Calculated properties

Task: estimate the PBEsol result for I1 Pb2 Sb1 (P3m1).
Answer: calculated smallest valence-to-conduction band gap at the same k-point 0.568 eV

Q: What does LDA give for Cd1 O4 Sn3 (C2/m) (+3.6% biaxial strain in the (001) plane, other dimensions held)?
A: The calculated smallest valence-to-conduction band gap at the same k-point is 1.065 eV.

Task: estimate the HSE06 result for Bi1 Cu1 O1 Se1 (P4/nmm) (-2% biaxial strain in the (110) plane).
Answer: calculated smallest valence-to-conduction band gap at the same k-point 1.399 eV

Q: What does HSE06@PBE give for S1 Se1 Sn1 (P-3m1)?
A: The calculated smallest valence-to-conduction band gap at the same k-point is 1.827 eV.